Calculated properties

compound	method	Mg height above the topmost atoms of the clean surface [Å]	Mg displacement from the ideal lattice site [Å]	closest magnesium–ruthenium contact distance [Å]	net Bader charge of Mg [e]	max. host atom displacement [Å]
Mg substituting for one Ru atom 0.8 Å beneath the stepped Ru(10-15) surface	rev-vdW-DF2	-0.17	0.65	2.76	1.40	0.08